First-principles data

| crystal | system | theory | remark | result |
|---|---|---|---|---|
| chlorinated monoclinic HfO2(-111), with 9.2 Cl per nm² | reaction Hf(OiPr)3* + Cl* + iPrOH(g) → Hf(OiPr)4* + HCl(g) at a top Hf atom (originally bonded to 4 O and 3 Cl), 1.31 nm² cell | ωB97M-V//r2SCAN+rVV10 | not checked against measurements; a state may be metastable; includes the strain of a crowded layer; may include a rearrangement of the surface | energy change on ligand uptake 0.64 eV |
| α-cristobalite SiO2(101) slab with 4.9 single Si–OH groups per square nanometer of surface | reaction O-H* + AsCl3 → O-AsCl2* + HCl (first ligand exchange), 1.63 nm² cell | HSE06-D3(BJ)//r2SCAN+rVV10 with a CCSD(T) cluster correction | r2SCAN+rVV10 missed its lab check on barriers | ΔE‡ relative to the adsorbed reactants 1.09 eV; E_TS relative to the separated reactants 0.47 eV; reverse activation energy relative to the adsorbed products 0.79 eV; largest energy rise from any state to any later state along the reaction coordinate, including product desorption 1.09 eV |